Computed values

formula	space group	case	functional	remark	result	experimental value
substrate-free film of 6 cation layers cut parallel to (001) from crystalline GeO2 of the α-PbO2 structure type (Pbcn)	-	indexed with a = 4.3 Å, b = 5.3 Å, c = 4.8 Å, (2×1) slab, each surface with 2 adsorbed H2O per 46 Å²	PBEsol on r2SCAN+rVV10 geometries	the same calculation in r2SCAN+rVV10 missed its lab check	surface energy (mean of both faces, relative to the crystal and free H2O at 0 K) 0.3 J/m2; energy change from the bare film (per H2O taken up, negative if favorable) -1.311 eV	-
(111) Co surface	#225	reconstruction not included	r2SCAN+rVV10 on rescaled PBEsol geometries	not checked against measurements	surface energy 2.7 J/m2	Co (Fm-3m): mean surface energy = 2.282 J/m² (high temperature, near melting point)
a free-standing (201) film of 12 cation layers cut from antipolar orthorhombic (Pbca) Hf0.5Zr0.5O2	-	indexed on a 10.0 × 5.2 × 5.1 Å cell, Hf and Zr in alternate planes, bare	r2SCAN+rVV10	not checked against measurements	surface energy (mean of both faces) 1.9 J/m2; energy relative to the bulk monoclinic (P21/c) phase 384.4 meV per cation; energy of the crystal that it was cut from relative to the bulk monoclinic (P21/c) phase 21.6 meV per cation; magnitude of the difference between its faces' vacuum levels 0.00 eV	-
slab model of the antipolar orthorhombic Pbca HfO2 (001) surface (free-standing, 6 cation layers)	-	Miller indices referred to a 10.0 × 5.2 × 5.0 Å cell, clean surface	r2SCAN on r2SCAN+rVV10 geometries	not checked against measurements; it may have no barrier to the lower form; only metastable	surface energy (mean of both faces) 1.9 J/m2; energy relative to the bulk monoclinic (P21/c) phase 565.1 meV per cation; magnitude of the difference between its faces' vacuum levels 0.00 eV	-
a free-standing (100) film of 6 cation layers cut from cubic (fluorite, Fm-3m) CeO2	-	with 1 × (O replaced by 2 F) on each face per 29 Å² cell	HSE06 on r2SCAN+rVV10 geometries	not checked against measurements	surface energy (mean of both faces, relative to the crystal and free HF and H2O at 0 K) 0.2 J/m2; energy relative to the bulk cubic (fluorite, Fm-3m) phase and free HF and H2O at 0 K 53.8 meV per cation; energy change from the bare film (per O replaced by 2 F, taking up HF and giving off H2O, negative if favorable) -2.494 eV; magnitude of the difference between its faces' vacuum levels 0.01 eV; change in ionisation energy from the bare film (from the bulk band edge, mean of both faces) 0.37 eV	-
a free-standing (001) film of 6 cation layers cut from antipolar orthorhombic (Pbca) ZrO2	-	indexed on a 10.1 × 5.3 × 5.1 Å cell, with 2 HF taken up on each face per 53 Å² cell	r2SCAN+rVV10	not checked against measurements	surface energy (mean of both faces, relative to the crystal and free HF at 0 K) 0.3 J/m2; energy relative to the bulk monoclinic (P21/c) phase and free HF at 0 K 99.8 meV per cation; energy of the crystal that it was cut from relative to the bulk monoclinic (P21/c) phase 21.0 meV per cation	-
(100) slab in vacuum with 6 cation layers cleaved from bulk θ-Al2O3 (space group C2/m)	-	1 × (3 O → 2 N) per face per 33 Å² cell, 2×1 surface cell, indices w.r.t. the 11.8 × 2.9 × 5.6 Å cell	r2SCAN+rVV10	not checked against measurements	surface energy (mean of both faces, relative to the crystal and free NH3 and H2O at 0 K) 4.8 J/m2; energy relative to the bulk α (corundum, R-3c) phase and free NH3 and H2O at 0 K 884.1 meV per cation; energy of the crystal that it was cut from relative to the bulk α (corundum, R-3c) phase 76.9 meV per cation; energy change from the bare film (per 3 O replaced by 2 N, taking up NH3 and giving off H2O, negative if favorable) 7.657 eV; magnitude of the difference between its faces' vacuum levels 0.00 eV; change in ionisation energy from the bare film (from the bulk band edge, mean of both faces) 1.71 eV	-
2-cation-layer free-standing (0001) slab of hexagonal wurtzite AlN (P63mc)	-	2×2 cell, adsorbates: OH⁻ (positive face) and H⁺ (negative face), coverage 3 per 33 Å² on each face	r2SCAN on r2SCAN+rVV10 geometries	not checked against measurements; it may have no barrier to the lower form; only metastable	surface energy (mean of both faces, relative to the crystal and free H2O at 0 K) 0.0 J/m2; energy relative to the bulk wurtzite (P63mc) phase and free H2O at 0 K 25.3 meV per cation	-
substrate-free film of 4 cation layers cut parallel to (110) from crystalline SnO2 of the α-PbO2 structure type (Pbcn)	-	planes indexed using lattice constants 4.7, 5.7, 5.2 Å, after adsorption of 2 HF on each face of the 39 Å² cell	one-shot HSE06 on r2SCAN+rVV10 orbitals and geometries	not checked against measurements	surface energy (mean of both faces, relative to the crystal and free HF at 0 K) -0.4 J/m2; energy relative to the bulk rutile (P42/mnm) phase and free HF at 0 K -64.1 meV per cation; energy of the crystal that it was cut from relative to the bulk rutile (P42/mnm) phase 59.5 meV per cation; energy change from the bare film (per HF taken up, negative if favorable) -2.193 eV	-
substrate-free film of 10 cation planes cut parallel to (110) from a halite-type ZnO crystal (Fm-3m)	-	(2×2) surface cell of 51 Å², 3 HF adsorbed per side	r2SCAN+rVV10	not checked against measurements	surface energy (mean of both faces, relative to the crystal and free HF at 0 K) -0.3 J/m2; energy relative to the bulk wurtzite (P63mc) phase and free HF at 0 K 99.5 meV per cation; energy of the crystal that it was cut from relative to the bulk wurtzite (P63mc) phase 148.0 meV per cation; energy change from the bare film (per HF taken up, negative if favorable) -2.479 eV	-